HSE06-D3(BJ)//r2SCAN+rVV10 run on a-SiO2 with 4.1 Si-CH3 groups/nm², etch step (*O)2Si(CH3)2 + HF(g) + H2O(g) → (*O)SiF(CH3)2 + *OH + H2O(g) (HF breaking the Si-O back bond, with H2O as the proton's relay), at the Si atom initially bonded to two O (1.64, 1.65 Å) and two C (1.84, 1.85 Å), 1.65 Å bond cleaved, 1.45 nm² surface cell (remark: r2SCAN+rVV10 missed its lab check on barriers; may include the release of crowding strain; one patch of a glass that a learned potential made; one site of one small amorphous model) finished: transition state energy ETS referenced to the free reactants = 0.36 eV, reverse activation barrier with respect to the adsorbed final state = 1.16 eV
rev-vdW-DF2//r2SCAN+rVV10 run on pristine Ru(0001), reaction [C4H10O3P]H* + MoO2Cl2 → [C4H10O3P]MoOCl2(OH)* at a full inhibitor layer of butylphosphonic acid (bound by BuPO3H2 → PC4H10O3* + ½ H2; 5.7 per nm²), in-plane cell area 1.57 nm² (remark: not checked against measurements; an inhibitor lifts off the surface, over an unknown barrier; an unconfirmed saddle; its electronic state is in doubt; the reference layer relaxed to a lower form) finished: ΔETS (vs. separated reactants) = 0.45 eV
rev-vdW-DF2//r2SCAN+rVV10 run on amorphous Si3N4 with 4.3 NH2 and 4.3 NH per 100 Å² of surface, reaction N-H* + MoO2Cl2 → N-MoO2Cl* + HCl at a full inhibitor layer of 2,2,6,6-tetramethyl-3,5-heptanedione (enol) (bound by Hthd + NH2* → C11H19O2* + NH3; 1.7 per nm²), less one molecule per cell,, in-plane cell area 1.16 nm² (remark: not checked against measurements; its edge-sharing tetrahedra may be unusually reactive; one patch of a glass that a learned potential made; the reference layer relaxed to a lower form; the slab has a lower form) finished: ΔETS (vs. separated reactants) = 0.09 eV, reaction barrier from the adsorbed state = 1.01 eV, E(adsorbed products) − E(separated reactants) = -0.25 eV, overall reaction energy, separated reactants to separated products = 0.12 eV
r2SCAN+rVV10 run on pristine W(110), reaction Mo(NtBu)2(NMe2)2 → Mo(NtBu)2(NMe2)* + NMe2* (Mo(NtBu)2(NMe2)2 = bis(tert-butylimido)bis(dimethylamido)molybdenum) at a full inhibitor layer of 3-hexyne (bound by hexyne → C6H9* + ½ H2; 3.4 per nm²), less one molecule per cell,, in-plane cell area 1.48 nm² (remark: not checked against measurements; a higher saddle may lie on the way; the inhibitors move aside, over an unknown barrier) finished: ΔETS (vs. separated reactants) = 3.14 eV, reaction barrier from the adsorbed state = 4.08 eV, transition-state energy difference between the inhibited and uninhibited surfaces (inhibited − uninhibited, each at its best site) = 8.58 eV
HSE06-D3(BJ)//r2SCAN+rVV10 run on amorphous Al2O3 with 7.2 OH/nm², reaction Mo(CO)6 → Mo(CO)5* + CO at a full inhibitor layer of butyltrihydroxysilane (bound by Si(nBu)(OH)3 + OH* → SiC4H11O3* + H2O; 3.6 per nm²), less one molecule per cell,, in-plane cell area 1.11 nm² (remark: not checked against measurements; one patch of a glass that a learned potential made; the slab has a lower form) finished: ΔETS (vs. separated reactants) = 1.80 eV, reaction barrier from the adsorbed state = 2.57 eV, E(adsorbed products) − E(separated reactants) = 1.75 eV, overall reaction energy, separated reactants to separated products = 1.11 eV